DFT results

With OFR2, we obtain for Al substituting for Ni in Ni2Si3 in P63/mmc (1 in 12) a density of states within about 0.4 eV of the Fermi level of 0.277 states/eV per atom.